First-principles data

Within r2SCAN, a Zn atom (bonded to 4 O; 2.80 Å from the defect) at interstitial H (charge -1; as a hydroxyl; nearest metals Ga at 2.4 Å, Ga at 2.6 Å, Ga at 2.6 Å, Zn at 2.7 Å and Zn at 2.8 Å) in a-In–Ga–Zn–O with cation ratio In:Ga:Zn = 1:1:4 (remark: such values missed their lab check; a learned potential made the glass; it may ionize in a larger cell; metals trap two of the electrons, and in HSE06 such forms are almost never as stable as charge +1; includes a lasting rearrangement of the glass) is found to have a C_Q(⁶⁷Zn) of 23.5 MHz and an asymmetry parameter η of the electric field gradient tensor of 0.43.
A Zn atom (bonded to 4 O; 3.59 Å from the defect) (the higher in coupling of 2 such) at an O vacancy holding one H (charge +1; as H on metal; the missing O was bonded to 2 In and 2 Zn; nearest metals Zn at 2.0 Å, Zn at 2.0 Å, In at 2.2 Å, In at 2.9 Å and Zn at 3.2 Å) in amorphous In-Zn-O with In:Zn = 1:5 was studied in HSE06 on r²SCAN geometries (remark: such values missed their lab check; a learned potential made the glass), where its C_Q(⁶⁷Zn) equals 9.1 MHz.
Within r2SCAN, a Zn atom (bonded to 5 O; 3.68 Å from the defect) at an O vacancy with one H 2.9 Å away (charge -1; as H on metal; the missing O was bonded to 1 In and 3 Zn; the metals nearest to the vacant site are Zn at 1.5 Å, Zn at 1.6 Å, Zn at 1.9 Å, In at 2.7 Å and In at 2.9 Å) in amorphous In-Zn-O with In:Zn = 1:2 (remark: such values missed their lab check; a learned potential made the glass; metals trap two of the electrons, and in HSE06 such forms are almost never as stable as charge +1) is found to have a C_Q(⁶⁷Zn) of 17.1 MHz and an asymmetry parameter η of the electric field gradient tensor of 0.64.
Within HSE06 on r²SCAN geometries, a Zn atom (bonded to 4 O; 2.95 Å from the defect) at interstitial H (charge -1; as H on metal; nearest metals Zn at 1.7 Å, Zn at 1.8 Å, Zn at 2.9 Å, Zn at 3.0 Å and Ga at 3.1 Å) in amorphous Ga-Zn-O with Ga:Zn = 1:5 (remark: such values missed their lab check; a learned potential made the glass; usually not the lowest form at this charge) is found to have a C_Q(⁶⁷Zn) of -22.1 MHz.
A Zn atom (bonded to 4 O; 3.71 Å from the defect) at an O vacancy with one H 3.2 Å away (charge -1; as H on metal; the missing O was bonded to 4 Zn; the metals nearest to the vacant site are Zn at 1.5 Å, Zn at 1.6 Å, Zn at 2.0 Å, Zn at 2.7 Å and Zn at 3.2 Å) in amorphous In-Zn-O with In:Zn = 1:3 was studied in r2SCAN (remark: such values missed their lab check; a learned potential made the glass; it may ionize in a larger cell; metals trap two of the electrons, and in HSE06 such forms are almost never as stable as charge +1), where its C_Q(⁶⁷Zn) equals -15.6 MHz and its asymmetry parameter η of the electric field gradient tensor equals 0.59.
A Zn atom (bonded to 4 O; 2.54 Å from the defect) at interstitial H (charge -1; as H on metal; nearest metals In at 1.8 Å, Zn at 1.9 Å, Zn at 2.5 Å, Zn at 3.0 Å and Zn at 3.0 Å) in a-In–Ga–Zn–O with cation ratio In:Ga:Zn = 1:3:6 was studied in r2SCAN (remark: such values missed their lab check; a learned potential made the glass; usually not the lowest form at this charge), where its C_Q(⁶⁷Zn) equals -19.2 MHz and its asymmetry parameter η of the electric field gradient tensor equals 0.58.
A Zn atom (bonded to 4 O at 1.96 to 2.06 Å) in amorphous Ga-Zn-O with Ga:Zn = 2:1 (quenched structure 7, no defects) was studied in LAK on r²SCAN geometries (remark: such values missed their lab check; a learned potential made the glass), where its C_Q(⁶⁷Zn) equals 14.5 MHz.
A Zn atom (bonded to 4 O; 3.77 Å from the defect) at interstitial H (charge -1; as H on metal; nearest metals Zn at 1.7 Å, Zn at 1.8 Å, Zn at 1.9 Å, Ga at 3.5 Å and In at 3.5 Å) in a-In–Ga–Zn–O with cation ratio In:Ga:Zn = 2:1:3 was studied in HSE06 on r²SCAN geometries (remark: such values missed their lab check; a learned potential made the glass; usually not the lowest form at this charge; includes a lasting rearrangement of the glass), where its C_Q(⁶⁷Zn) equals -27.3 MHz.